Calculated properties

compound & symmetry & theory & plasma frequency along the a axis [eV] & plasma frequency for light polarized along b [eV] & ħω_p,c [eV] & maximum plasma frequency over all directions [eV] \\
\hline
HfSe & P$\bar{6}$m2 & r2SCAN+rVV10 & 0.86 & 0.86 & 1.14 & 1.14 \\
NbAu3 & P4/mmm & r2SCAN+rVV10 & 7.16 & 7.16 & 4.61 & 7.16 \\